With r2SCAN+rVV10, we obtain for a freestanding (100)-oriented Hf₀.₅Zr₀.₅O₂ thin film 6 cation layers thick, cut from the ferroelectric orthorhombic Pca2_1 phase (polar axis c, Hf and Zr in alternate planes, with 1 × (O replaced by 2 F) on each face per 26 Å² cell) (remark: the same calculation in HSE06 missed its lab check; the k-mesh can miss a band edge) an IP (bulk VBM, P⁺ surface) of 8.12 eV and an ionization energy from the bulk VBM at the negative polar surface of 8.32 eV.
With one-shot HSE06 on r2SCAN+rVV10 orbitals and geometries, we obtain for an m-HfO₂ (001) slab in vacuum (P21/c, 6 cation layers) (at -3% biaxial strain, bare) (remark: this method missed its lab check; the k-mesh can miss a band edge) an ionization energy (IE) from the bulk VBM to the mean vacuum level of the two faces of 8.82 eV.